When the second transition structure in the aqueous cleavage of the Zr-O bond of Zr(OH)<sub>2</sub>F-OZr(OH)<sub>3</sub> (a cluster model of ZrO<sub>2</sub>) by H<sub>2</sub>O<sub>2</sub> whose O-O bond stays intact (3 further explicit waters, etchant at 1 mol/L, a path on which the metal first binds the new group; at this point: H transfer) is calculated with B3LYP-D4/C-PCM, the magnitude of the imaginary frequency ν‡ is 598 1/cm.
We ran HSE06 hybrid DFT on a Ga-for-Zr substitution paired with a La-for-Zr substitution in m-ZrO<sub>2</sub> (charge -1, spin 1/2, about C1 symmetry, nucleus: Ga with 5 O at 1.91 to 2.05 Å, part of the defect, 2.89 Å from the atom with the most spin) (remark: this charge is never the stable one; the isotropic part lacks core polarization) and found that its smallest-magnitude principal value of the ⁶⁹Ga hyperfine tensor is -39.0 MHz, its intermediate-magnitude principal value of the ⁶⁹Ga hyperfine tensor is -40.1 MHz and its largest-magnitude principal value of the ⁶⁹Ga hyperfine tensor is -40.6 MHz.
When the homogeneous gas-phase protolytic reaction between Ta(NH<sub>2</sub>)<sub>3</sub>F<sub>2</sub> and NH<sub>3</sub> producing Ta(NH<sub>2</sub>)<sub>4</sub>F and HF is calculated with ωB97M-V//ωB97X-D3(BJ) (remark: this method missed its lab check on transition metals' reaction enthalpies), the 298 K reaction enthalpy is 111.3 kJ mol⁻¹, the free enthalpy of reaction Δ<sub>r</sub>G at 100 °C and 1 bar is 112.3 kJ mol⁻¹, the free enthalpy of reaction Δ<sub>r</sub>G at 200 °C and 1 bar is 112.7 kJ mol⁻¹, the free enthalpy of reaction Δ<sub>r</sub>G at 300 °C and 1 bar is 113.1 kJ mol⁻¹ and the free enthalpy of reaction Δ<sub>r</sub>G at 400 °C and 1 bar is 113.3 kJ mol⁻¹.
We ran PBEsol on HSE06 geometries on a Ge-for-Al substitution paired with a Si-for-Al substitution in α-Al<sub>2</sub>O<sub>3</sub> (charge +1, spin 1/2, about C1 symmetry, nucleus: Ge with 5 O at 1.87 to 2.14 Å, part of the defect and with the most spin) (remark: this charge is never the stable one) and found that its C<sub>Q</sub>(⁷³Ge) is -17.5 MHz and its site spin magnetisation (Voronoi-cell integration) is 0.369 electrons.
We ran HSE06-D3(BJ)//r2SCAN+rVV10 on the etch step Cl2(g) → Cl (held as an anion, near the surface but with no covalent bond to it) + Cl (on its neighbour Si), with the surface's Si-Si parted (the first reaction of Cl2 near the Si-Si back bond of (*Si)2(*SiH)SiCl) on Si(100)-(2×1) passivated with one H per dimer atom (two per dimer) (1.18 nm^2 surface supercell) (remark: r2SCAN+rVV10 missed its lab check on barriers; a lower path may exist; a structure isn't fully relaxed; another bond may react more easily) and found that its activation energy from the adsorbed state is 0.81 eV, its ΔE<sub>TS</sub> (relative to the separated reactants) is 0.51 eV, its E<sub>a</sub>,rev is 0.92 eV and its overall activation energy, taken as the largest climb from any state to a later one is 0.81 eV.
We ran rev-vdW-DF2 on the band of the O-H stretch of OH bonded to Si (one mode per cell) at the reacting site after the step O-HfI3* + H → O-HfI2* + HI (earlier: HfI4 binds at O-H and loses I as HI) on α-cristobalite SiO2(101) with 4.9 single silanols per nm² (1.6 nm² cell) (remark: such values missed their lab check in r2SCAN+rVV10; the product may have lower forms) and found that its harmonic vibrational frequency is 3687 1/cm.
When the Ni-C pair (Ni on Mo's site and interstitial C) in Mo (space group Im-3m) (108-atom host supercell) is calculated with r2SCAN meta-GGA, the Ni–C distance in the lowest-energy configuration found is 1.83 Å.
When the recoil ejection of MoF from the surface of MoS<sub>2</sub> monolayer with S partially exchanged for F (2.9 × 10¹⁴ cm⁻²) (outward-normal kick to the whole MoF group incl. shared ligands, 5 Mo-S and 1 F-Mo bonds to the surface, Mo 1.53 Å below the highest atom, 1.40 nm² cell, 0 K) is calculated with r2SCAN meta-GGA, the mean length of its Mo-S bonds to the surface before the kick is 2.41 Å, the interatomic distance in the F–Mo bond to the surface before momentum transfer is 2.08 Å, the Mo-F bond length within the group before the kick is 2.17 Å, the summed Bader atomic charges of the moiety before the momentum kick is 0.53 e, the QTAIM charge of the kicked Mo atom prior to the kick is 1.19 e and the mean Bader charge on the bonded Mo neighbors before the kick is 1.33 e.
When an O atom (in ClMoO2; bonded to Mo, and to Y of the surface) of reacted MoO2Cl2 (split into ClMoO2 (on O and Y) and Cl (on Y)) on hydroxylated bixbyite Y2O3(111), with 3.1 bridging OH per nm² (coverage 0.52 per nm²) is calculated with r2SCAN+rVV10 (remark: other products may be lower), the O–Mo bond length is 1.75 Å, the adsorbate–substrate bond distance d(O–Y) is 2.50 Å and the height along the surface normal, measured from the adsorbate-free slab's topmost heavy atom is 1.1 Å.
When K on Pb's site in tetragonal PbTiO3 (space group P4mm) is calculated with DD-RSH-CAM, the nearest-neighbour K–O distance, charge state +1 is 2.71 Å, the displacement of K from the lattice site in charge state +1 is 0.39 Å, the nearest-neighbour K–O distance, charge state -1 is 2.74 Å and the displacement of K from the lattice site in charge state -1 is 0.29 Å.
We ran TASK on Si on Ga's site with added H near the interface of Al2O3 on GaN(0001) (interface 1 (Al<sub>2</sub>O<sub>3</sub> on Ga-polar GaN(0001)), 3.5 Å into the GaN) (remark: one site in one model; the passivant doesn't stay bonded at the defect; its depth differs with its charge; the same calculation in HSE06 missed its lab check) and found that its E(+2/0) − E<sub>V</sub>, with E<sub>V</sub> of GaN is 2.15 eV.
When Ru on Ge's site in rutile GeO2 (space group P42/mnm) (net spin 2 μB at charge 0 and 1 μB at charge -1) is calculated with HSE06 hybrid DFT (remark: such values missed their lab check), the emission FWHM at 0 K for hole capture in charge state -1 is 0.58 eV.
We ran r2SCAN meta-GGA on substitutional Zn on an Si site near the amorphous SiO<sub>2</sub>/amorphous InGaZnO<sub>4</sub> interface (at a depth of 2.1 Å in amorphous SiO<sub>2</sub> from interface 2, 4-fold coordinated by O) (remark: one site in one model; includes a wider rearrangement of the stack; involves a charge at which the stack's own anions bond to each other; not converged with the cell's size; the same calculation in HSE06 missed its lab check) and found that its effective electron correlation energy, U_eff, of the defect in charge state 0 is 2.38 eV and its effective electron correlation energy, U_eff, of the defect in charge state -1 is 0.26 eV.
When an O atom (bonded to 2 In and 1 Ga; 2.93 Å from the defect) at an O vacancy holding one H (charge -1; as H on metal; the missing O was bonded to 2 In and 2 Ga; nearest metals In at 1.9 Å, Ga at 1.9 Å, Ga at 2.1 Å, In at 2.6 Å and Ga at 3.5 Å) in amorphous In-Ga oxide (In:Ga = 2:1) is calculated with r2SCAN meta-GGA (remark: not checked against measurements; a learned potential made the glass; metals trap two of the electrons, and in HSE06 such forms are almost never as stable as charge +1; without the cell's charged background, about 0.2 eV higher per unit of positive charge; with the core hole its sign may differ), the initial-state O 1s core-level binding energy shift relative to the O average in the defect-free film is 0.22 eV and the initial-state O 1s core-level binding energy shift relative to the same atom in the defect-free structure is -0.15 eV.
We ran HSE06 on r2SCAN geometries on MgZnO2 (Pmc21) with Si on 6.25% of the Zn sites (1.3×10²¹ cm⁻³) (ordered alloy, periodic array of neutral dopants, at the undoped r2SCAN lattice, no spin-orbit coupling) (remark: this method missed its lab check) and found that its Fermi level position above the VBM is 5.142 eV, its absorption-edge blueshift is 1.327 eV, its electron effective mass from the plasma frequency is 0.556 mₑ and its unscreened plasma energy ħω_p is 2.56 eV.
When a perovskite cell of 8 BaZrO<sub>3</sub> units with 1 of its zirconium atoms replaced by cerium (R-3, cell relaxed at zero pressure, pseudocubic frame with a ≤ b ≤ c) is calculated with r2SCAN+rVV10 (remark: this method missed its lab check), the soft-mode wavenumber along a is 102 1/cm, the ω<sub>soft</sub> (E ∥ b) is 102 1/cm, the soft-mode frequency along the c axis is 102 1/cm, the fractional soft-mode contribution to ε<sub>ion</sub> along a is 0.14, the proportion of the ionic dielectric response along b arising from the soft phonon is 0.14 and the ratio of the soft-mode dielectric strength to the ionic permittivity along c is 0.14.